Simulation summary

With r2SCAN, we obtain for a Zn atom (bonded to 4 O; 3.55 Å from the defect) at an O vacancy (charge +2; the missing O was bonded to 1 Ga and 3 Zn; nearest metals Ga at 2.1 Å, Zn at 2.2 Å, Zn at 2.2 Å, Zn at 2.2 Å and Ga at 3.0 Å) in amorphous Ga-Zn mixed oxide with a molar Ga-to-Zn ratio of 1:1 (remark: not checked against measurements; a learned potential made the glass; includes a lasting rearrangement of the glass; without the cell's charged background, about 0.2 eV higher per unit of positive charge; with the core hole its sign may differ) a Zn 1s binding energy shift without final-state effects, relative to the Zn average in the defect-free film of 0.34 eV and a defect-induced initial-state shift in the Zn 1s binding energy of the same atom of -0.08 eV.
Calculations on S substituting for Sb (SSb) in zinc-blende GaSb with DD-RSH-CAM (remark: an unsure finite-size correction; not converged with the cell's size; this method missed its lab check on levels) yield a zero-phonon transition energy for hole capture by the q = 0 defect of 0.77 eV, a reorganization energy for hole capture by the q = 0 defect of 0.08 eV, an emission maximum assuming radiative hole capture by a center of charge 0 of 0.69 eV and a luminescence band width at room temperature for capture of a hole by the defect with charge 0 of 0.15 eV.
Calculations on the first intermediate in the aqueous cleavage of the Ge-H bond of GeH(GeH3)(OH)-H (a cluster model of germanium) by F⁻ (3 further explicit waters, etchant at 1 mol/L, associative path; at this point: adduct) with ωB97M-V/SMD//B3LYP-D4 yield a Wiberg bond index of the Ge–H bond to the leaving group of 0.92, an IAO-derived charge of the germanium center of 0.73 e, an IAO charge on the leaving H of -0.14 e and a Wiberg bond index of the newly formed Ge–F bond of 0.31.
With HSE06, we obtain for Sb substituting for Hf (SbHf) in hafnon (HfSiO$_{4}$) (ground-state configuration in each charge state) (remark: not checked against measurements) an algebraically smallest eigenvalue of P$_{ij}$, the elastic dipole tensor, in the +1 charge state with E$_{F}$ at the valence-band edge (positive if the crystal expands) of -7.5 eV, a middle eigenvalue of the elastic dipole tensor, charge state +1, E$_{F}$ at the valence band maximum (positive for lattice expansion) of -7.5 eV and a largest elastic dipole eigenvalue at charge +1, Fermi energy at the valence-band maximum (positive if the lattice expands) of -4.1 eV.